Within r2SCAN, Cl substituting for Mo at the coincidence interface of tetragonal MoSi2(110) with Ta-terminated WC-type TaN(0001) (0.71 nm² of interface per solute atom, surface cell ratio 4:9, relative rotation 0.1°, residual TaN strain 2.8% / 2.5%) (remark: not checked against measurements; an idealized interface, with no sites tried inside the TaN; the host has moments that may be an artifact; the conductor would break within itself first) is found to have a bulk-to-surface segregation energy (substitutional in MoSi2 to the TaN fracture face, negative when the surface is preferred) of -8.83 eV.
Within r2SCAN, As substituting for Si at the coincidence interface of tetragonal MoSi2(110) with Si-terminated 3C-SiC(111) (0.71 nm² of interface per solute atom, surface cell ratio 4:9, relative rotation 0.1°, residual SiC strain -2% / -2.3%) (remark: not checked against measurements; an idealized interface, with no sites tried inside the SiC) is found to have an EFS^seg, bulk MoSi2 substitutional site to MoSi2 fracture surface (negative if bound) of -0.88 eV.
Within r2SCAN, S substituting for Mo at the coincidence interface of tetragonal MoSi2(110) with bcc Ta(110) (area per solute 1.06 nm², surface cell ratio 3:7, relative rotation 24.7°, residual Ta strain 1.4% / -3.1%) (remark: not checked against measurements; an idealized interface, with no sites tried inside the Ta; the conductor would break within itself first) is found to have a free-surface segregation energy from a substitutional site in bulk MoSi2 (negative if bound) (solute on the Ta fracture surface) of -7.95 eV.
Within r2SCAN, Si substituting for Mo at the coincidence interface of tetragonal MoSi2(110) with N-terminated wurtzite AlN(000-1) (one antisite atom per 0.71 nm², 4:9 coincidence of surface cells, 0.1° rotation, AlN strained by -2.8% and -3.1%) (remark: not checked against measurements; an idealized interface, with no sites tried inside the AlN; the conductor would break within itself first; the fracture surfaces are metastable; includes a transfer of charge that parted faces wouldn't have) is found to have a free-surface segregation energy from a substitutional site in bulk MoSi2 (negative if bound) (antisite atom on the AlN fracture surface) of -10.20 eV.
Within r2SCAN, Mo substituting for Si at the coincidence interface of tetragonal MoSi2(110) with Ru(0001) (one antisite atom per 1.24 nm², matched at 7:19 surface cells, rotated by 4.2°, Ru strained by 1.6% and 1.3%) (remark: not checked against measurements; an idealized interface, with no sites tried inside the Ru; the conductor would break within itself first) is found to have a free-surface segregation energy from a substitutional site in bulk MoSi2 (negative if bound) (antisite atom on the Ru fracture surface) of -1.45 eV.
Within r2SCAN, P on the Si site at the coincidence interface between tetragonal MoSi2(110) and Ti-terminated TiN(111) (0.71 nm² of interface per solute atom, surface cell ratio 4:9, relative rotation 0.1°, residual TiN strain 0.9% / 0.6%) (remark: not checked against measurements; an idealized interface, with no sites tried inside the TiN; the conductor would break within itself first) is found to have a bulk-to-surface segregation energy (substitutional in MoSi2 to the TiN fracture face, negative when the surface is preferred) of -1.40 eV.
Within r2SCAN, B substituting for Si at the coincidence interface of tetragonal MoSi2(110) with β-Si3N4(0001) (0.53 nm² of interface per solute atom, surface cell ratio 3:1, relative rotation 29.9°, residual Si3N4 strain 3.1% / 2.8%) (remark: not checked against measurements; an idealized interface, with no sites tried inside the Si3N4; may not be fully relaxed; the fracture surfaces are metastable; includes a transfer of charge that parted faces wouldn't have) is found to have a bulk-to-surface segregation energy (substitutional in MoSi2 to the Si3N4 fracture face, negative when the surface is preferred) of 0.44 eV.